First-principles data

La2Ir2CuSi3 (space group Amm2) / r2SCAN meta-GGA / calculated Eg^SOC: 0.00 eV
Rb5CdF8 (space group I-4) / HSE06 hybrid DFT / calculated single-spin-channel band gap: 7.14 eV